Calculated properties

Task: estimate the r2SCAN result for linnaeite (tricobalt tetrasulfide).
Answer: magnetic moment per atom 0.0 Bohr magnetons per atom

Q: What does r2SCAN give for Ba2La2NiAs4 in P-6m2?
A: The density is 5.64 g/cm³, the E_compound − E_competing phases is 201 meV per atom, the cohesive energy (E_coh) is 4.33 eV atom⁻¹ and the density of states at the Fermi energy is 0.65 per eV per atom.

Q: What does r²SCAN linear response give for La3Cu2O7 in Cmcm?
A: The magnon bandwidth from linear-response theory is 503 meV, the Curie-Weiss temperature from linear response is -197 K, the linear-response magnon speed is 146.7 km/s and the Néel temperature in the mean-field approximation (linear response) is 742 K.

Task: estimate the r2SCAN result for Cu2Sr3Se4 in C2/m (without spin polarization).
Answer: theoretical lowest direct bandgap 1.41 eV

Task: estimate the r²SCAN+rVV10 result for AuSb4P5 in P-1.
Answer: cell volume per atom 24 Å³ per atom

Task: estimate the r2SCAN result for ordered Ba0.5Ca0.5AuAs in Pnnm.
Answer: shear elastic modulus 32 GPa and Young's modulus (Y) 81 GPa

Q: What does r²SCAN+rVV10 give for Mo3PN4 in P-6m2 (remark: the magnetic order is undecided)?
A: The magnetic moment per atom is 0.0 Bohr magnetons per atom.

Q: What does HSE06 give for rutile germanium dioxide in P4_2/mnm?
A: The theoretical band gap Eg is 3.8 eV.
As measured, it has a band gap of 4.6 eV (rutile).

Q: What does PBEsol give for MoMn2C in Cmcm?
A: The density is 9.02 g/cm³, the E_compound − E_competing phases is 77 meV per atom and the density of states at the Fermi energy is 1.03 per eV per atom.

Task: estimate the r2SCAN result for Ba3SrAl2Os2O12 in Pn-3m.
Answer: highest magnetic moment on any atom 1.30 μ_B, saturation magnetization 0.00 T and energy advantage of parallel spin alignment over the best alternative arrangement -76 meV per magnetic atom

Task: estimate the r2SCAN result for NbTi4N4 in I4/m.
Answer: E_f -1.7 eV atom⁻¹

Task: estimate the r²SCAN+rVV10 result for Sn3Sb2Se3 in Pm-3m.
Answer: magnetic moment per atom 0.0 Bohr magnetons per atom

Task: estimate the r²SCAN+U result for VYNaO4 in P-42_1m.
Answer: cell volume per atom 12 Å³ per atom

Q: What does r2SCAN give for AgPt3O in P2_1/c (remark: the magnetic order is undecided)?
A: The highest magnetic moment on any atom is 0.36 μ_B, the saturation magnetization is 0.09 T, the abs((N_↑ − N_↓)/(N_↑ + N_↓)) at EF is 2 % and the energy advantage of parallel spin alignment over the best alternative arrangement is 0.0 meV per magnetic atom.

Q: What does PET-MAD, harmonic, on a structure that the potential relaxed and DFT didn't give for Mo2ZrN4 in Pbcm?
A: The minimum optical mode frequency at Γ from a machine-learning force field (MLFF, imaginary modes negative) is 49 cm^-1, the MLIP highest zone-center phonon frequency without the non-analytical correction is 786 cm^-1, the phonon ω_min over cell-doubling q (ML potential, < 0 if imaginary) is 32 cm^-1, the MLIP minimum phonon frequency ω_min (negative if imaginary, otherwise 0) is 0 cm^-1, the upper limit of the phonon spectrum predicted by an ML potential is 786 cm^-1 and the average vibrational frequency calculated with a machine-learned force field is 425 cm^-1.

Q: What does r²SCAN+U+rVV10 give for SnCrF7 in P-1?
A: The cell volume per atom is 12 Å³ per atom.

Task: estimate the r2SCAN result for MgRu2O5 in Cmcm.
Answer: cell volume per atom 12 Å³ per atom

Task: estimate the r2SCAN result for the (113) surface of Ti4Mn2InSn in P-4m2.
Answer: workfunction 4.1 eV

Task: estimate the r²SCAN+U result for the (0001) surface of Ta2Mn4O9 in P-3c1.
Answer: E_surf 0.9 J m⁻²

Q: What does r2SCAN give for Fe3LaO6 in Iba2?
A: The E_f is -2.1 eV atom⁻¹.

Task: estimate the r²SCAN+rVV10 result for the (13-3) surface of Ti6K5Te12 in C2/m.
Answer: workfunction 3.7 eV

Task: estimate the r2SCAN result for Ba3Ni3As4 in C2/m.
Answer: E_f -0.9 eV atom⁻¹

Q: What does r²SCAN+rVV10 give for WNiCu2S5 in C2?
A: The E_f is -0.4 eV atom⁻¹.

Task: estimate the r2SCAN result for MnTa15C16 in Im-3m.
Answer: magnetic moment per atom 0.0 Bohr magnetons per atom

Q: What does r²SCAN+U give for Ni2O3 (nickel(III) oxide) in Fdd2?
A: The cell volume per atom is 9 Å³ per atom.

Q: What does r²SCAN+rVV10 give for Bi2S5 in P-1?
A: The density is 5.38 g/cm³, the E_compound − E_competing phases is 35 meV per atom and the cohesive energy (E_coh) is 3.21 eV atom⁻¹.

Task: estimate the r²SCAN, with a core hole result for Bi2ZnTiO6 (bismuth zinc titanate) in P1 (element: O).
Answer: site-averaged oxygen 1s XPS binding energy calculated with a core hole 527.96 eV and ΔEB of O 1s (max − min over sites) 0.54 eV

Q: What does r²SCAN+U+rVV10 give for V8Al2YCs3Si14O46 in P1 (remark: the magnetic order is undecided)?
A: The magnetic moment per atom is 0.1 Bohr magnetons per atom.

Q: What does r²SCAN+rVV10 give for YHfSnN3 in P1?
A: The density is 7.09 g/cm³, the E_compound − E_competing phases is 75 meV per atom, the cohesive energy (E_coh) is 6.19 eV atom⁻¹ and the density of states at the Fermi energy is 0.14 per eV per atom.

Q: What does PBEsol give for Nb5Fe3 in Im-3m?
A: The bulk modulus B0 is 210 GPa.

Q: What does r2SCAN give for Bi4Zn3Ba3 in Pnna?
A: The density is 7.03 g/cm³, the E_compound − E_competing phases is 71 meV per atom and the cohesive energy (E_coh) is 2.62 eV atom⁻¹.

Q: What does r2SCAN give for Zn2Fe5V3 in P4mm?
A: The cell volume per atom is 13 Å³ per atom.